Computed values

| crystal | space group | functional | mean density of states in a window of roughly ±0.4 eV centred on E$_{F}$ [states/eV per atom] |
|---|---|---|---|
| Zr4GaGe7 | C2 | r2SCAN+D3(BJ)-ATM | 0.222 |